Simulation summary

r²SCAN on HSE06 geometries gives C on O's site next to C on O's site in HfO2 (space group Pca21) (charge -1, spin 1/2, on the O site with 4 Hf at a mean 2.18 Å and the O site with 4 Hf at a mean 2.18 Å, about C1 symmetry, nucleus: Hf with 6 O at 2.03 to 2.86 Å and 2 C at 2.16 to 2.19 Å, 2.19 Å from the atom with the most spin) (remark: hardly checked against measurements for such a metal; the electron may be partly the host's own; the orbital term is left out, and may be large; the isotropic part lacks core polarization) an A_iso(¹⁷⁷Hf) of -15.8 MHz and a dipolar ¹⁷⁷Hf hyperfine coupling constant T (A∥ = a_iso + 2T) of -0.71 MHz.